SevenNet-0 (machine-learned potential) run on CrRh4 (I4/m), +0.5% uniaxial strain along [100] finished: lowest ω_opt(Γ) (< 0 if imaginary) = 106.6 cm⁻¹
rVV10 run on Ba2ICl3 (Cm) (remark: doubtful) finished: average electron effective mass = 0.56 m_0
r2SCAN run on orthorhombic Zn2BeSe3 (Imm2) finished: density ρ = 5.024 g/cc, mean nearest-neighbour distance = 2.310 angstrom, a-axis length = 3.876 angstrom, lattice parameter b = 11.64 angstrom, lattice parameter c = 5.520 angstrom, ⟨d⟩ from the Se site to its 4 NNs = 2.383 angstrom
r2SCAN+D3(BJ) run on trigonal Sn3S2Se4 (P-3m1) finished: calculated min. direct gap = 1.357 eV
SOGGA run on orthorhombic PtRhIrTi (Pmmm) finished: calculated band gap = 0.0 eV
PBEsol run on tetragonal WTi3CN3 (P4/mmm) finished: incompressibility = 323 GPa
r2SCAN run on rhombohedral CdMg3TeS3 (R3m) finished: lowest ω_opt(Γ) (< 0 if imaginary) = 64.79 cm⁻¹, direction-averaged optical dielectric constant = 4.548, n∞ (orientational average) = 2.133, birefringence Δn (ne − no) = 0.025
PBEsol run on cubic W4ZrSc (F-43m), (111) in-plane biaxial strain of -1.5% finished: volume = 18 Å^3/atom
HISS+SOC run on rhombohedral HfNa2SeO6 (R-3) finished: Debye temperature from elastic constants = 590.6 K
HSE06 run on cubic Li4HF3 (Pm-3m), +1.5% shear deformation between [110] and [001] finished: calculated min. direct gap = 8.598 eV, E_strain = 0.350 meV/atom, shearing stress (τ) = 0.927 GPa
DD-r2SCANH run on trigonal HfZnN2 (P3m1) finished: calculated band gap = 3.5 eV
r2SCAN run on K4IBrCl2F4 (Amm2) (remark: without LO-TO splitting) finished: highest-frequency Γ mode without LO–TO splitting = 359 cm⁻¹
LDA run on monoclinic AlInB2N4 (Pm), -2.25% strain along [001], no Poisson relaxation finished: calculated min. direct gap = 2.412 eV
HSE12s run on orthorhombic Pt3GeSi2 (C222) (remark: doubtful; without LO-TO splitting) finished: highest-frequency Γ mode without LO–TO splitting = 373 cm⁻¹
PBEsol run on rhombohedral ordered Mg0.5Cd0.5O (R3m) finished: enthalpy of formation = -1.8 eV/atom
LAK run on tetragonal Al2CuSe4 (P-42m) (remark: doubtful: it includes the strain energy of another functional's geometry) finished: enthalpy of formation = -0.7 eV/atom
HSE06 run on Y4AlGaN6 (C2/m) finished: calculated band gap = 1.9 eV
HSE06 run on hexagonal SnInSr (P63mc), in the unit cell of SrHgSn finished: calculated band gap = 0.0 eV
r2SCAN run on orthorhombic Al3Pt (Pmmn) finished: density ρ = 7.398 g/cc, mean nearest-neighbour distance = 2.599 angstrom, a-axis length = 2.868 angstrom, lattice parameter b = 3.901 angstrom, lattice parameter c = 11.08 angstrom, ⟨d⟩ from the Pt site to its 12 NNs = 2.790 angstrom
HSE06 run on Hf3MoRu2 (P4/mmm) finished: calculated band gap = 0.0 eV
revTPSS run on SbTe5 (P2/m), +3% biaxial strain in the (001) plane, other dimensions held finished: electronic DOS in a window of about ±0.2 eV centered on the Fermi energy = 0.507 states/eV per atom
r2SCAN run on CuZn3Te4 (P-43m), +1% biaxial strain in the (110) plane (remark: without LO-TO splitting) finished: highest-frequency Γ mode without LO–TO splitting = 178 cm⁻¹
PBEsol run on orthorhombic AlGaZn2Y (Imm2) finished: electronic DOS in a window of about ±0.2 eV centered on the Fermi energy = 0.194 states/eV per atom, Voigt–Reuss–Hill shear modulus = 57.93 GPa, polycrystalline Young's modulus (Hill) = 142.9 GPa, direction-averaged ωp = 4.348 eV, orientation-averaged ρλ product = 22.65 10⁻¹⁶ Ω m², ν_VRH = 0.233
EAM (force field) run on TiAg3 (P63/mmc), +1% biaxial strain in the (0001) plane (remark: without LO-TO splitting) finished: highest-frequency Γ mode without LO–TO splitting = 214 cm⁻¹